An O atom (neighbours Ga at 1.87 Å (which has 4 O), In at 2.10 Å (4 O), In at 2.25 Å (6 O); 3.1 Å from the defect) at an O vacancy holding one H (charge 0; as H on metal; the missing O was bonded to 2 In, 1 Ga and 1 Zn; nearest metals In at 1.9 Å, In at 2.0 Å, In at 2.6 Å, In at 2.8 Å and Ga at 3.4 Å) in amorphous 2:3:1 indium-gallium-zinc oxide was studied in DFT (r2SCAN) (remark: a learned potential made the glass; this form is never the stable one in HSE06), where its s-projected atomic spin population (PAW sphere) equals 0.008 electrons and its p-orbital spin population in the atom's PAW sphere equals 0.084 electrons.
The band of the antisymmetric Si-C stretch of CH3 bonded to Si (mixed with the rock of CH3 bonded to Si; one mode per cell) at the reacting site after the step N-H* + SiMe3(NMe2) → N-SiMe3* + HNMe2 on AlN(10-10) with 1 ML NH2 atop surface Al and 1 ML H atop surface N (one per site) (0.9 nm² cell) was studied in r²SCAN+rVV10 (remark: the product may have lower forms), where its harmonic frequency ω equals 689 cm^-1.
Within HSE06 on r²SCAN geometries, an O atom (bonded to 3 In and 1 Zn; 3.50 Å from the defect) at an O vacancy holding two H (charge +2; as one H on metal and a hydroxyl; the missing O was bonded to 2 In and 1 Ga; nearest metals Ga at 1.9 Å, In at 2.0 Å, In at 2.3 Å, Ga at 3.3 Å and Zn at 3.6 Å) in amorphous phase of InGaZnO4 (3 K/ps quench) (remark: such values missed their lab check; a learned potential made the glass; the sign means little, as η is near 1) is found to have a C_Q(¹⁷O) of 2.77 MHz.
Within ωB97M-V//r²SCAN+rVV10, RuCp2 adsorbed on hydroxylated monoclinic ZrO2(-111), with 4.5 bridging OH per nm² (coverage 0.75 per nm², intact) (remark: not checked against measurements) is found to have an adsorption energy (negative if bound) of -0.93 eV.